First-principles data

HISS predicts that In_P near the Al₂O₃/In-terminated InP(001) interface (4.7 Å into the InP from interface 2, the lower cation-terminated (001) face of InP against Al2O3, at a site bonded to 4 In) (remark: one site in one model; a metastable level in HSE06; includes a wider rearrangement of the stack; not converged with the cell's size; the same calculation in HSE06 missed its lab check) has a transition level above valence band of InP (+3/+1) of 0.62 eV.